{"compound": "amorphous In-Ga-Zn oxide (In:Ga:Zn = 3:1:1)", "system": "nearest metal to an H on metal at an O vacancy holding two H (charge 0)", "method": "DFT (r2SCAN)", "remark": "such values missed their lab check, which had only other elements; a learned potential made the glass; some sites aren't minima in HSE06", "size of the quadrupole coupling C_Q of ¹¹⁵In (mean over 6 sites where that is In) [MHz]": 249, "size of the quadrupole coupling C_Q of ¹¹⁵In (lowest of 6 sites where that is In) [MHz]": 124, "size of the quadrupole coupling C_Q of ¹¹⁵In (highest of 6 sites where that is In) [MHz]": 366, "scatter (1σ) of the size of the quadrupole coupling C_Q of ¹¹⁵In (over 6 sites where that is In) [MHz]": 95}
{"compound": "amorphous mixed oxide of indium, gallium and zinc in the atomic proportions 2:1:1", "system": "nearest metal to an H on metal at an O vacancy holding one H (charge -1; with two electrons trapped on metals)", "method": "HSE06 on r2SCAN geometries", "remark": "such values missed their lab check, which had only other elements; a learned potential made the glass; most sites may ionize in a larger cell; some sites include a lasting rearrangement of the glass; most sites are probably less stable than at charge +1", "size of the quadrupole coupling C_Q of ¹¹⁵In (mean over 10 sites where that is In) [MHz]": 303, "size of the quadrupole coupling C_Q of ¹¹⁵In (lowest of 10 sites where that is In) [MHz]": 165, "size of the quadrupole coupling C_Q of ¹¹⁵In (highest of 10 sites where that is In) [MHz]": 439, "scatter (1σ) of the size of the quadrupole coupling C_Q of ¹¹⁵In (over 10 sites where that is In) [MHz]": 107, "size of the quadrupole coupling C_Q of ¹¹⁵In (mean over the 6 sites where it's bonded to 4 O and 1 H) [MHz]": 328, "size of the quadrupole coupling C_Q of ¹¹⁵In (mean over the 4 sites where it's bonded to 5 O and 1 H) [MHz]": 266}
{"compound": "amorphous mixed oxide of indium, gallium and zinc in the atomic proportions 1:3:2", "system": "metal atom (of those within 4 Å) whose 1s level changes most at an O vacancy (charge +2)", "method": "LAK on r2SCAN geometries", "remark": "such values missed their lab check, which had only other elements; a learned potential made the glass; some sites include a lasting rearrangement of the glass", "size of the quadrupole coupling C_Q of ¹¹⁵In (mean over 6 sites where that is In) [MHz]": 205, "size of the quadrupole coupling C_Q of ¹¹⁵In (lowest of 6 sites where that is In) [MHz]": 117, "size of the quadrupole coupling C_Q of ¹¹⁵In (highest of 6 sites where that is In) [MHz]": 371, "scatter (1σ) of the size of the quadrupole coupling C_Q of ¹¹⁵In (over 6 sites where that is In) [MHz]": 102}
{"compound": "amorphous mixed oxide of indium, gallium and zinc in the atomic proportions 2:3:1", "system": "metal atom (of those within 4 Å) whose 1s level changes most at interstitial H (charge +1)", "method": "LAK on r2SCAN geometries", "remark": "such values missed their lab check, which had only other elements; a learned potential made the glass; some sites aren't minima in HSE06; some sites include a lasting rearrangement of the glass", "size of the quadrupole coupling C_Q of ¹¹⁵In (mean over 12 sites where that is In) [MHz]": 217, "size of the quadrupole coupling C_Q of ¹¹⁵In (lowest of 12 sites where that is In) [MHz]": 83, "size of the quadrupole coupling C_Q of ¹¹⁵In (highest of 12 sites where that is In) [MHz]": 492, "scatter (1σ) of the size of the quadrupole coupling C_Q of ¹¹⁵In (over 12 sites where that is In) [MHz]": 115, "size of the quadrupole coupling C_Q of ¹¹⁵In (mean over the 3 sites where it's bonded to 5 O) [MHz]": 357, "size of the quadrupole coupling C_Q of ¹¹⁵In (mean over the 8 sites where it's bonded to 6 O) [MHz]": 164}